Calculated properties

Formula, Case, Functional, Remark, Total EI cross section (100 eV) [Å²], Total EI cross section (200 eV) [Å²], Total EI cross section (500 eV) [Å²], Total EI cross section (1000 eV) [Å²]
gaseous AuCl(PF3), name: chloro(trifluorophosphine)gold, binary-encounter-Bethe (BEB) theory on G0W0 levels//ωB97X-D3(BJ), not checked against measurements, 15.0, 12.7, 7.87, 4.89
gaseous BBr2(SH), name: dibromo(sulfanyl)borane, binary-encounter-Bethe (BEB) theory on G0W0 levels//ωB97X-D3(BJ), not checked against measurements, 13.2, 9.88, 5.52, 3.28
gaseous IrF2Cl, name: chlorodifluoroiridium, binary-encounter-Bethe (BEB) theory on G0W0 levels//ωB97X-D3(BJ), not checked against measurements, 11.2, 9.47, 5.89, 3.65
gaseous AuCl(CO), name: carbonylchlorogold, binary-encounter-Bethe (BEB) theory on G0W0 levels//ωB97X-D3(BJ), not checked against measurements, 12.1, 9.91, 5.99, 3.67
gaseous NbCl5(NH3), name: amminepentachloroniobium, binary-encounter-Bethe (BEB) theory on G0W0 levels//ωB97X-D3(BJ), not checked against measurements, 24.2, 18.8, 10.8, 6.47
gaseous ZrCl3(OSiMe3), name: trichloro(trimethylsiloxo)zirconium, binary-encounter-Bethe (BEB) theory on G0W0 levels//ωB97X-D3(BJ), not checked against measurements, 27.3, 21.3, 12.4, 7.46
gaseous AsOBr, name: bromooxoarsenic, binary-encounter-Bethe (BEB) theory on G0W0 levels//ωB97X-D3(BJ), not checked against measurements, 8.85, 6.88, 3.97, 2.38
gaseous BrNO, name: nitrosyl bromide, binary-encounter-Bethe (BEB) theory on G0W0 levels//ωB97X-D3(BJ), not checked against measurements, 7.21, 5.73, 3.38, 2.06
gaseous CS, name: carbon monosulfide, binary-encounter-Bethe (BEB) theory on G0W0 levels//ωB97X-D3(BJ), not checked against measurements, 4.84, 3.73, 2.14, 1.28
gaseous SiS, name: silicon monosulfide, binary-encounter-Bethe (BEB) theory on G0W0 levels//ωB97X-D3(BJ), not checked against measurements, 6.85, 4.94, 2.69, 1.58
gaseous CoOCl, name: chlorooxocobalt, binary-encounter-Bethe (BEB) theory on G0W0 levels//ωB97X-D3(BJ), not checked against measurements, 8.03, 6.97, 4.50, 2.85
gaseous RhF3, name: rhodium trifluoride, binary-encounter-Bethe (BEB) theory on G0W0 levels//ωB97X-D3(BJ), not checked against measurements, 8.63, 7.84, 5.16, 3.28
gaseous GeF2, name: difluorogermylene, binary-encounter-Bethe (BEB) theory on G0W0 levels//ωB97X-D3(BJ), not checked against measurements, 5.33, 4.65, 2.96, 1.85
gaseous NbF4(OiPr), name: tetrafluoro(isopropoxo)niobium, binary-encounter-Bethe (BEB) theory on Hartree-Fock orbitals with an ωB97M-V threshold, not checked against measurements, 15.0, 13.3, 8.55, 5.37
gaseous NbEtCl4, name: tetrachloro(ethyl)niobium, binary-encounter-Bethe (BEB) theory on G0W0 levels//ωB97X-D3(BJ), not checked against measurements, 23.4, 18.1, 10.4, 6.26
gaseous AlH3, name: aluminium trihydride, binary-encounter-Bethe (BEB) theory on G0W0 levels//ωB97X-D3(BJ), not checked against measurements, 4.19, 3.00, 1.62, 0.950
gaseous SiCl3(O2CH), name: trichloro(formato)silane, binary-encounter-Bethe (BEB) theory on G0W0 levels//ωB97X-D3(BJ), not checked against measurements, 16.5, 13.2, 7.82, 4.75
gaseous N(OH), name: hydroxonitrogen, binary-encounter-Bethe (BEB) theory on G0W0 levels//ωB97X-D3(BJ), not checked against measurements, 3.68, 3.17, 1.99, 1.24
gaseous Zn(SiCl3)Cl, name: chloro(trichlorosilyl)zinc, binary-encounter-Bethe (BEB) theory on G0W0 levels//ωB97X-D3(BJ), not checked against measurements, 18.0, 14.3, 8.57, 5.28
gaseous SiMe(OMe)3, name: trimethoxy(methyl)silane, binary-encounter-Bethe (BEB) theory on G0W0 levels//ωB97X-D3(BJ), not checked against measurements, 19.9, 16.2, 9.67, 5.90
gaseous WOCl4(OMe2), name: tetrachloro(dimethyl ether)oxotungsten, binary-encounter-Bethe (BEB) theory on G0W0 levels//ωB97X-D3(BJ), not checked against measurements, 26.7, 21.2, 12.4, 7.54
gaseous YCl2(OMe), name: dichloro(methoxo)yttrium, binary-encounter-Bethe (BEB) theory on G0W0 levels//ωB97X-D3(BJ), not checked against measurements, 15.7, 12.3, 7.19, 4.34
gaseous SiCl(OH), name: chloro(hydroxo)silicon, binary-encounter-Bethe (BEB) theory on G0W0 levels//ωB97X-D3(BJ), not checked against measurements, 8.20, 6.41, 3.72, 2.24